Computed values

Crystal & Space group & Functional & Remark & E_mix (ref. CdSbS2Cl and HgSbS2Cl, both Pnma) [meV atom⁻¹] \\
\hline
CdHg3Sb4S8Cl4 & Pm & PBEsol+D3 & doubtful: it includes the strain energy of another functional's geometry & -0.842 \\